At the r2SCAN level, a vanadium-for-Ti substitution in rutile titanium dioxide [P4_2/mnm] (q = +1) (remark: such values missed their lab check, which had only other elements) shows a Ti 2p binding-energy shift from the defect-free crystal in the initial-state approximation (average of 2 atoms 3.0 Å from the defect center) of 0.04 eV and a Ti 2p binding-energy shift from the defect-free crystal in the initial-state approximation (average of 4 atoms 3.5 Å from the defect center) of -0.08 eV.